{"compound": "InNi5Se8", "space_group": "F-43m", "method": "DFT-HSE06", "theoretical electronic band gap [eV]": 0.00}
{"compound": "Fe3V2Ti", "space_group": "P4/mmm", "method": "DFT-r2SCAN", "Drude plasma energy ħΩ_p [eV]": 4.65, "RMS Fermi velocity [×10⁵ m/s]": 3.82, "ρλ [×10⁻¹⁶ Ω m²]": 9.37, "minimum plasma frequency [eV]": 4.63, "max. plasma freq. [eV]": 4.69, "ρλ product along the best axis [×10⁻¹⁶ Ω m²]": 9.24}
{"compound": "Co4PrB", "space_group": "P6/mmm", "method": "DFT-r2SCAN", "principal component of the electric field gradient at the boron site [×10²¹ V/m²]": -0.37, "asymmetry parameter of the electric field gradient at B": 0.61, "absolute value of eQV_zz/h at the boron nucleus [MHz]": 0.361, "highest nuclear quadrupole resonance frequency of boron [MHz]": 0.192}
{"compound": "C8H6N4", "space_group": "P-1", "method": "r²SCAN+rVV10 shifted to the HSE06 gap", "direct-transition absorption onset at α = 1 × 10⁴ cm⁻¹ [eV]": 4.27, "theoretical absorption threshold measured from the band-gap energy [eV]": 0.06, "direct-transition absorption onset at α = 10 × 10⁴ cm⁻¹ [eV]": 4.37, "direct absorption coefficient at 589 nm [per μm]": 0.00, "maximum theoretical PV efficiency for a 0.5-micrometer-thick absorber (direct absorption only) [%]": 0.0}
{"compound": "AuPdGe2", "space_group": "P-3m1", "method": "DFT-r2SCAN", "width of the hyperbolic region [eV]": 0.00, "⟨ε_2^inter⟩ (800–2500 nm)": 42}
{"compound": "AgSbTe", "space_group": "C2/m", "method": "r²SCAN+rVV10", "minimum Ag–Ag interatomic distance [Å]": 2.76, "distance between the nearest silver and tellurium atoms [Å]": 2.76, "distance between the nearest antimony and tellurium atoms [Å]": 2.88}
{"compound": "Nb3S5", "space_group": "P1", "method": "DFT-r2SCAN", "average atomic basin volume of niobium from Bader analysis [Å3]": 13.0, "average atomic basin volume of sulfur from Bader analysis [Å3]": 21.6}
{"compound": "InMg", "space_group": "Pmma", "method": "DFT-r2SCAN", "abs. cross section per particle volume (small sphere in water, 400–700 nm) [μm²/μm³]": 5.8, "abs. cross section per particle volume (small sphere in water, 700–1350 nm) [μm²/μm³]": 1.3}
{"compound": "GaAgSiS4", "space_group": "I-4", "method": "DFT-r2SCAN", "electron effective mass in the ab plane [m0]": 0.28, "electron effective mass along c [m0]": 0.45}
{"compound": "Sr2CaMg5", "space_group": "I4/mmm", "method": "DFT-r2SCAN", "mean net atomic charge of Sr from Bader analysis [e]": 1.13, "mean net atomic charge of Ca from Bader analysis [e]": 1.15, "mean net atomic charge of Mg from Bader analysis [e]": -0.68}
{"compound": "Ti3CoZn2", "space_group": "P4/mmm", "method": "r²SCAN + spin-orbit coupling", "orbital moment of Co for c-axis magnetisation [Bohr magnetons]": 0.037, "orbital moment μ_L of Co for spins parallel to the a axis [Bohr magnetons]": 0.041}
{"compound": "Ra3Nb2O18P4", "space_group": "P-1", "method": "DFT-r2SCAN", "theoretical electronic band gap [eV]": 3.88}
{"compound": "Ni2Co6FeY3", "space_group": "R-3m", "method": "DFT-r2SCAN", "principal component of the electric field gradient at the iron site [×10²¹ V/m²]": -5.27, "asymmetry parameter of the electric field gradient at Fe": 0.00, "principal component of the electric field gradient at the cobalt site [×10²¹ V/m²]": -1.81, "asymmetry parameter of the electric field gradient at Co": 0.75, "absolute value of eQV_zz/h at the cobalt nucleus [MHz]": 18.4, "highest nuclear quadrupole resonance frequency of cobalt [MHz]": 3.70}
{"compound": "La8Ga2Bi", "space_group": "C2/m", "method": "DFT-r2SCAN", "absolute value of eQV_zz/h at the bismuth nucleus [MHz]": 108, "highest nuclear quadrupole resonance frequency of bismuth [MHz]": 16.9}
{"compound": "Rb4H4Te2O10·10H2O", "space_group": "P-1", "method": "r²SCAN shifted to the HSE06 gap", "refractive index at 589 nm in a direction 39° from the b axis": 1.55, "refractive index (589 nm, 48° from c)": 1.57, "refractive index (589 nm, 42° from c)": 1.58}
{"compound": "Sr2RhPt3Bi4", "space_group": "P-4m2", "method": "r²SCAN+rVV10", "DOS at E_F with SOC [per eV per atom]": 0.56}
{"compound": "Pt5Ge2", "space_group": "C2/c", "method": "DFT-r2SCAN", "imaginary part of the dielectric constant due to interband transitions at 0.5 eV": 97, "imaginary part of the dielectric constant due to interband transitions at 0.75 eV": 68, "imaginary part of the dielectric constant due to interband transitions at 1 eV": 44, "imaginary part of the dielectric constant due to interband transitions at 1.25 eV": 34, "imaginary part of the dielectric constant due to interband transitions at 1.5 eV": 29, "imaginary part of the dielectric constant due to interband transitions at 2 eV": 23}
{"compound": "Ga2RhV", "space_group": "Fm-3m", "method": "DFT-r2SCAN", "number of electrons in occupied 3d states per V atom": 4.0, "normalized first moment of the occupied V 3d projected density of states about E_F [eV]": -1.46, "number of electrons in occupied 4d states per Rh atom": 8.4, "normalized first moment of the occupied Rh 4d projected density of states about E_F [eV]": -2.77, "number of electrons in occupied 4s states per Ga atom": 1.1, "normalized first moment of the occupied Ga 4s projected density of states about E_F [eV]": -7.39}
{"compound": "Pt2YSr", "space_group": "P4/mmm", "method": "DFT-r2SCAN", "remark": "metallic, and in good metals electrons carry most of the heat", "bulk-to-shear modulus ratio": 2.33, "P-wave velocity V_P [km s⁻¹]": 3.47, "shear sound velocity [km s⁻¹]": 1.81, "Debye-averaged speed of sound [km s⁻¹]": 2.03, "Debye temperature (Θ_D) [K]": 212, "theoretical minimum κ_L [W/mK]": 0.49}
{"compound": "Fe3Ti3N", "space_group": "Fd-3m", "method": "DFT-r2SCAN", "Ti 3d partial density of states at the Fermi level per eV per Ti atom": 0.57, "Fe 3d partial density of states at the Fermi level per eV per Fe atom": 0.38, "N 2p partial density of states at the Fermi level per eV per N atom": 0.035}
{"compound": "Zn2IrTi", "space_group": "Pmmn", "method": "DFT-r2SCAN", "resistivity × MFP, worst axis [×10⁻¹⁶ Ω m²]": 21.9}
{"compound": "Al5Ir4Rh", "space_group": "P4/mmm", "method": "DFT-r2SCAN", "elastic stiffness C11 [GPa]": 406, "elastic stiffness C12 [GPa]": 162, "elastic stiffness C13 [GPa]": 169, "elastic stiffness C33 [GPa]": 395, "elastic stiffness C44 [GPa]": 139, "elastic stiffness C66 [GPa]": 139}
{"compound": "VMnFr2S4", "space_group": "C2/c", "method": "r²SCAN+rVV10", "principal component of the electric field gradient at the vanadium site [×10²¹ V/m²]": -7.29, "asymmetry parameter of the electric field gradient at V": 0.12, "absolute value of eQV_zz/h at the vanadium nucleus [MHz]": 9.17, "highest nuclear quadrupole resonance frequency of vanadium [MHz]": 1.96}
{"compound": "Ca2LiIO6", "space_group": "P2_1/c", "method": "DFT-r2SCAN", "bulk modulus [GPa]": 92}